Simulation summary

Q: What does rev-vdW-DF2//r2SCAN+rVV10 give for the reaction H2(g) + Cl* → H* + HCl(g) (exchange with a surface group; the two bonds swap partners) at a surface Si atom on Cl-terminated Si(110) (slab model with a 1.25 nm² lateral cell) (remark: not checked against measurements; includes the strain of a crowded layer)?
A: The adsorption energy before reaction (negative if bound) is -0.04 eV, the reaction energy (from the separated reactants to the separated products) is 0.30 eV, the reaction energy (from the separated reactants to the adsorbed products, before desorption) is 0.09 eV and the desorption energy of the gaseous product is 0.21 eV.